Calculated properties

Cd7Se5Te2 [R3m] was studied in DFT-r2SCAN, where its mass per unit volume equals 5.561 g/cm^3, its average nearest-neighbour interatomic distance equals 2.680 Å, its cell parameter a equals 4.427 Å, its unit-cell edge length c equals 75.85 Å and its mean distance d_avg of the 4 nearest atoms from the Cd site equals 2.712 Å. CoBiO [R-3m] was studied in DFT-r2SCAN, where its mass per unit volume equals 9.350 g/cm^3, its average nearest-neighbour interatomic distance equals 2.353 Å, its cell parameter a equals 3.364 Å, its unit-cell edge length c equals 30.86 Å and its mean distance d_avg of the 4 nearest atoms from the Co site equals 2.002 Å.